In0.5Ga0.5As(110)–Al2O3 interface structure, As dangling bond (backed by two Ga and one In) with added F (charge 0; 0.9 Å into the In0.5Ga0.5As from the interface; nearest its centre are As at 0.9 Å, F at 0.9 Å and Ga at 2.6 Å) in a stack by PBEsol on HSE06 geometries (remark: atoms' shifts narrowly missed their lab check; one small model of the interface; the alloy is an ordered stand-in) → defect-induced Al 2p core-level binding energy shift (initial-state approximation, single atom at 3.3 Å from the defect centre, lower-valued of 2 groups there) -0.60 eV, defect-induced chemical shift of the aluminum 2p binding energy (initial state, one atom, higher-valued of 2 environments at 3.3 Å from the defect centre) 0.06 eV, defect-induced O 1s BE shift in the initial-state approximation (one atom, 3.5 Å from the defect center) -0.01 eV, defect-induced O 1s BE shift in the initial-state approximation (one atom, 3.6 Å from the defect center) -0.18 eV, defect-induced O 1s BE shift in the initial-state approximation (one atom, 3.7 Å from the defect center) -0.16 eV, defect-induced As 3d core-level binding energy shift (initial-state approximation, single atom at 3.9 Å from the defect centre, lower-valued of 2 groups there) 0.07 eV
ZrO2 on Al2O3 (both amorphous), O vacancy (charge +2; 4.2 Å into the amorphous Al2O3 from the interface; nearest its centre are Al at 1.6 Å, O at 1.8 Å and Al at 1.9 Å) in a stack by PBEsol on HSE06 geometries (remark: atoms' shifts narrowly missed their lab check; one small model of the interface; includes a wider rearrangement of the stack) → defect-induced Al 2p BE shift in the initial-state approximation (one atom, 3.2 Å from the defect center) 0.21 eV, defect-induced O 1s BE shift in the initial-state approximation (one atom, 3.2 Å from the defect center) 0.06 eV, defect-induced O 1s core-level binding energy shift (initial-state approximation, single atom at 3.4 Å from the defect centre, lower-valued of 2 groups there) -0.26 eV, defect-induced chemical shift of the oxygen 1s binding energy (initial state, one atom, higher-valued of 2 environments at 3.4 Å from the defect centre) 0.65 eV, defect-induced Al 2p BE shift in the initial-state approximation (one atom, 3.5 Å from the defect center) 0.88 eV